Computed values

* RuAsTe (space group P21/c): r²SCAN ε(0) 25.6
* delafossite copper gallium oxide: HSE ε(0) 9.2
* KNbB2O6 (space group Cm): r²SCAN ε(0) 13.0
* Bi2 Cl3 O3 Y1 (space group P21/m): r2SCAN+D4 ε(0) 23.1
* RbNbO2 (space group P63/mmc): HSE ε(0) 11.8
* As4Te3S3 (space group P21): r2SCAN+rVV10 ε(0) 13.6
* O4 Si1 Te1 (space group Pnma): HSE ε(0) 7.6
* F1 H3 Li4 (space group P3m1): r²SCAN ε(0) 5.5
* Be1 O4 Se1 Th2 (space group Pbcm): HSE ε(0) 28.1
* LiLaTe2 (space group P21/c): r2SCAN+rVV10 ε(0) 15.8
* Ba1 Ca1 H6 Os1 (space group F-43m): r²SCAN ε(0) 13.7
* K1 Li6 O6 Ta1 (space group R-3m): r²SCAN ε(0) 11.1
* alpha-CaAlF5 (space group C2/c): r²SCAN ε(0) 5.7
* uranyl metaborate (space group C2/c): r2SCAN+rVV10 ε(0) 6.9
* H1 Na1 O2 Zr1 (space group P4mm): r2SCAN+rVV10 ε(0) 26.1
* Pb2RhF7 (space group P21/c): r²SCAN ε(0) 18.6